Computed values

- Nb2IrSi2 [P4/mbm], (100) surface, 9.2 Å film: optB88-vdW (remark: doubtful: it includes the strain energy of another functional's geometry) surface energy 2.37 J/m²